Calculated properties

ZnO (zinc monoxide), Li–Mg defect pair (Liᵢ–Mg_Zn), q = +1, point group Cs | HSE06 at r²SCAN's lattice | average Li–O bond length over 3 bonds to the defect Li 1.911 Å | average Mg–O bond length over 4 bonds to the defect Mg 1.971 Å